According to DFT-r2SCAN, monoclinic Mn2Fe3Co2 (Cm) (+1.8% shear strain between [010] and [001]) has a net magnetic moment of 2.67 μB/atom.
According to mBEEF, monoclinic NiVO4 (P2/c) has a net magnetic moment of 0.17 μB/atom.